DFT results

RhAlO₃ (No. 148) was studied in DD-RSH-CAM with spin-orbit coupling, where its calculated band gap equals 4.6 eV.
MgAg₂GeTe₄ (No. 121) was studied in r2SCAN, where its bulk elastic modulus equals 42 GPa.